Simulation summary

formula, symmetry, method, volume per atom [A^3/atom]
NaLiTa2O6, "R3, no. 146", MACE-MPA-0 (machine-learned potential), 11.7